With r2SCAN meta-GGA, we obtain for La3Mg4Al2 (space group C2/m) a mean atomic volume of 27.5 Å³ per atom.
Calculations on LiPr2RhO6 (space group P21/c) with r2SCAN meta-GGA yield a mean atomic volume of 12.0 Å³ per atom.
With r2SCAN meta-GGA, we obtain for Ra3MgTa2O9 (space group P-3m1) a mean atomic volume of 14.3 Å³ per atom.
Calculations on LiAgAl2Te4 (space group I-4) with r2SCAN+rVV10 yield a mean atomic volume of 29.9 Å³ per atom.
With r2SCAN+rVV10, we obtain for Cs3KSb2O5 (space group Cm) a mean atomic volume of 25.2 Å³ per atom.
With r2SCAN meta-GGA, we obtain for MnRhPdGe (space group I-4m2) a mean atomic volume of 14.2 Å³ per atom.
Calculations on TlSr2YBr8 (space group P2/m) with r2SCAN+rVV10 yield a mean atomic volume of 36.5 Å³ per atom.
Calculations on SrIr (space group P6_3/mmc) with r2SCAN meta-GGA yield a mean atomic volume of 27.5 Å³ per atom.
Calculations on Mn2VF8 (space group I-42m) with r2SCAN+U yield a mean atomic volume of 11.2 Å³ per atom.
With r2SCAN meta-GGA, we obtain for La4CoCd (space group F-43m) a mean atomic volume of 29.0 Å³ per atom.
Calculations on NiScInTe3 (space group Cmcm) with r2SCAN+rVV10 yield a mean atomic volume of 25.8 Å³ per atom.
With r2SCAN+rVV10, we obtain for KPb2YI8 (space group P2/m) a mean atomic volume of 43.8 Å³ per atom.
Calculations on Sr2Eu2SnF10 (space group I4/mmm) with r2SCAN meta-GGA yield a mean atomic volume of 16.3 Å³ per atom.
With r2SCAN meta-GGA, we obtain for Y2PdAl (space group P4/mmm) a mean atomic volume of 22.6 Å³ per atom.
Calculations on C16H11NO3 (space group P-1) with r2SCAN+rVV10 yield a mean atomic volume of 9.4 Å³ per atom.
Calculations on Zr2AuGa3 (space group Fmmm) with r2SCAN meta-GGA yield a mean atomic volume of 17.9 Å³ per atom.